Simulation summary

CdBr2, sheet, -1% uniaxial strain in its plane, at right angles to a shortest lattice vector
functional: r2SCAN
VBM depth below vacuum: 7.59 eV

LaTi2B2 (I4/mmm)
functional: MACE-MPA-0 (machine-learned potential)
formation enthalpy: -0.15 eV per atom